Simulation summary

Task: estimate the revPBE result for the (100) surface of InAl2As3 (space group I-4m2) (6.1 Å film) (remark: doubtful: it includes the strain energy of another functional's geometry).
Answer: surface energy 0.6 J/m2

Q: What does r2SCAN give for the (110) surface of antifluorite Be2B (space group Fm-3m) (9.7 Å film) (remark: doubtful: it includes the strain energy of another functional's geometry)?
A: The surface energy is 2.2 J/m2.

Q: What does PBEsol give for zinc-blende ZnS(110) (space group F-43m, no. 216) (slab thickness = 5.7 Å)?
A: The surface energy is 0.6 J/m2.

Q: What does WC give for hexagonal CoCu(11-20) (space group P-6m2, no. 187) (slab thickness = 6.1 Å) (remark: doubtful: it includes the strain energy of another functional's geometry)?
A: The surface energy is 2.6 J/m2.

Q: What does PBE give for orthorhombic TaMo(010) (space group Cmmm, no. 65) (slab thickness = 11.6 Å)?
A: The surface energy is 2.5 J/m2.

Q: What does PET-OMat-S (machine-learned potential) give for rhombohedral GaBP2(11-20) (space group R3m, no. 160) (slab thickness = 7.1 Å)?
A: The surface energy is 0.6 J/m2.

Task: estimate the LDA result for bcc molybdenum(001) (slab thickness = 9.5 Å) (remark: doubtful: it includes the strain energy of another functional's geometry).
Answer: surface energy 3.6 J/m2
As measured, Mo (Im-3m) has a mean surface energy of 1.96 J/m² (solid at melting point).

Task: estimate the PBEsol result for monoclinic Co2CuAl(001) (space group C2/c, no. 15) (slab thickness = 4.1 Å).
Answer: surface energy 1.8 J/m2